We ran HSE06+D3 on Ag3CuTeS [No. 1] and found that its formation energy is -0.09 eV atom⁻¹.

When GeWO4 [C2/m] is calculated with HSE, the formation energy is -1.78 eV atom⁻¹.